| formula | symmetry | case | functional | remark | result |
|---|---|---|---|---|---|
| a single Cu adatom on Mg(0001) | - | - | transition-state theory on PBEsol with r²SCAN+rVV10's prefactor | the same calculation in r2SCAN+rVV10 missed its lab check on barriers; only a scale, as the barrier is under 3 kT | site-to-site jump frequency per path along the easiest direction at 25 °C 1.4e+12 s⁻¹; site-to-site jump frequency per path along the easiest direction at 100 °C 1.5e+12 s⁻¹; site-to-site jump frequency per path along the easiest direction at 250 °C 1.7e+12 s⁻¹; site-to-site jump frequency per path along the easiest direction at 400 °C 1.7e+12 s⁻¹ |
| CH3CNHCH2(ads) → CH3CNCH2(ads) + H(ads) on Ni-terminated δ-Ni2Si(100) (axes b < a < c) | - | - | rev-vdW-DF2 | this method missed its lab check | reaction barrier measured from the adsorbed reactant 1.31 eV |
| Al(CH3)Br2 adsorbed on Al-terminated Al3Ti(110) | - | - | rev-vdW-DF2 | - | ΔE_ZPE upon adsorption 0 eV; net QTAIM charge on the adsorbate -1.05 e; adsorption-induced work function change at a coverage of one adsorbate per 1.4 nm² 0.36 eV; ω_max of the adsorbate (harmonic) 3006 cm-1 |
| amorphous SiO2 with 4.1×10¹⁴ OH/cm² | - | reaction C4H12NSi* + H2 → C4H13NSi + H* at a full inhibitor layer of bis(dimethylamino)dimethylsilane (bound by SiMe2(NMe2)2 + H* → SiC4H12N* + C2H7N; 2.1 per nm²), supercell area 1.45 nm², p_gas = 10 Pa | transition-state theory on r²SCAN+rVV10 | this method missed its lab check on layers' densities and losses; one patch of a glass that a learned potential made; the slab has a lower form | Arrhenius Ea of the reaction from the adsorbed state at 250 °C 2.57 eV; log10 A (s⁻¹), reaction from the adsorbed state, 250 °C 11.3; log10 k_fwd (k_fwd in s⁻¹, adsorbed reactant) at 250 °C -13.4; log10 kr (reverse reaction, kr in s⁻¹) at 250 °C -2.2; Ea for desorption of the gaseous product (Arrhenius, 250 °C) 0.57 eV; log10 of the product desorption prefactor in s⁻¹ (250 °C) 17.1 |
| *RuO(C6H6) → *Ru(C6H6) + *O over Ru(10-15) | - | - | harmonic transition-state theory on r²SCAN+rVV10//rev-vdW-DF2 | the same calculation in rev-vdW-DF2 missed its lab check on barriers; the barrier may be too low, as DFT didn't follow the whole path | lg(k_rev/s⁻¹) at 300 °C, site-normalised, unit coverages 5.0 |
| fluorinated α-Al2O3(0001) with 15.3 μ-F per nm², after adsorbing 5.8 HF/nm² | - | lateral cell area of 1.37 nm² | r²SCAN+rVV10 | a rebuilt layer, which a real surface needn't reach | average Bader charge before modification on lifted surface O bonded to 2 added H -1.73 e; mean net Bader charge after modification, lifted surface O atoms bonded to 2 added H atoms -1.37 e; d_avg of uncleaved oxygen–aluminum back bonds before the surface is modified (surface O subsequently raised and coordinated by 2 added H) 1.919 Å; ⟨d(O–Al)⟩ after modification (unbroken back bonds, lifted surface O bound to 2 added H) 1.837 Å |
| Al_ad on Al-terminated NiAl(111) (CsCl type) | - | unreconstructed surface, lowest-energy termination | RPBE | the same calculation in r2SCAN missed its lab check on pure metals' adatoms; this ideal face wouldn't be stable in equilibrium | migration activation energy 0.62 eV; Q (E_f + Em) for the stoichiometric crystal at 300 °C 1.06 eV |
| gas-phase dissociative electron attachment e⁻ + tBuNHNH2 → (CH3)2CNHNH2⁻ (as loosely held pieces) + CH3 | - | parent molecule: tert-butylhydrazine | CCSD(T)//ωB97X-D3(BJ) | not checked against measurements | thermochemical threshold at 0 K 1.87 eV |
| a free-standing (-111) film of 5 cation layers cut from monoclinic (P21/c) ZrO2 | - | 1×2 cell, bare | one-shot HSE06 on r²SCAN+rVV10 orbitals and geometries | not checked against measurements; the k-mesh can miss a band edge | average ionization potential of the two surfaces 7.59 eV; electron affinity χ (two-surface average) 2.48 eV; calculated electronic band gap (counting any surface states) 5.1 eV |
| isolated Al atom on defective free-standing ML 1T-PtS2 (one V_S, upper S sublayer) | - | - | HSE06+rVV10 on r²SCAN+rVV10 geometries | not checked against measurements; may not be converged; assumes that the spin changes freely | permeation barrier through the sheet from the upper side, relative to the adsorption site where the atom lands 2.46 eV; Ea for penetration of the sheet from below, from the landing site 0.59 eV |
| fluorite-type Ga2Pt | Fm-3m | (110)-oriented single crystal, current direction [1-10], completely diffuse boundary scattering at the surfaces | r²SCAN + a Boltzmann size-effect model | not checked against measurements; its bulk resistivity comes from a calculation that missed its lab check | 295 K resistivity of a 5 nm-thick film 15.7 μΩ·cm; 295 K resistivity of a 10 nm-thick film 13.3 μΩ·cm; 295 K resistivity of a 20 nm-thick film 12.0 μΩ·cm |
| cleavage of free RuF6⁺ into RuF5 and F with the charge retained on the F fragment | - | - | ωB97M-V//ωB97X-D3(BJ) | not checked against measurements; a ground state's spin is unsure; the ion may have a lower form | dissociation energy at 0 K 5.23 eV |
| beta-Si3N4 | P63/m | As on Si's site, charge +1, no free-carrier scattering, 1e20 defects/cm³, averaged over directions | HSE06 (partly with r²SCAN force constants) + T-matrix and Boltzmann transport | the same calculation in r2SCAN missed its lab check on dopants that give free carriers; the defect's scattering is probably a little low; this method makes the pure crystal's conductivity far too high; a defect's relative effect may be much too large | κL reduction at room temperature 43 % |
| hafnium zirconate (HfZrO4) | Pc | hafnium vacancy defect, polar orthorhombic phase, Hf and Zr in alternate (001) planes, charge -3, spin 1/2, about C1 symmetry, nucleus: Zr with 7 O at 2.03 to 2.31 Å, 4.14 Å from the atom with the most spin | DD-PBE0 on HSE06 geometries | this charge is never the stable one; the isotropic part is numerically unsure by about 3 MHz; the isotropic part lacks core polarization | isotropic ⁹¹Zr HFCC -16.1 MHz |
| Si(SiH3)⁺ + Cl + 2e⁻ channel in electron ionization of gaseous Si(SiH3)Cl | - | - | B2GP-PLYP-D3(BJ)//ωB97X-D3(BJ) | not checked against measurements | thermochemical threshold at 0 K 11.86 eV |
| ZrO2 (Pca2₁) doped with Si at 6.25% of the cation sublattice | - | Zr30Si2O64 SQS (one configuration), (001) film, in-plane strain -1% biaxial, single domain, long axis labelled 1, polarization axis labelled 3 with its sense taken from the fluorite parent | LDA | not checked against measurements | elastic stiffness coefficient c11 (Voigt notation) 359 GPa; elastic stiffness coefficient c22 (Voigt notation) 377 GPa; elastic stiffness coefficient c33 (Voigt notation) 395 GPa; elastic stiffness coefficient c23 (Voigt notation) 137 GPa; elastic stiffness coefficient c13 (Voigt notation) 128 GPa; elastic stiffness coefficient c12 (Voigt notation) 151 GPa |